We ran r²SCAN on Rh at the Σ3 (110) twist grain boundary in bcc Mo (one solute atom per 0.84 nm²) (remark: only its sign was checked against measurements) and found that its Rice-Wang strengthening energy per solute atom (positive = strengthening, negative = embrittling), solute left at its as-cleaved site is -0.42 eV and its change in the Griffith work of interfacial separation due to the solute (solute left at the site where cleavage finds it) is -0.08 J/m².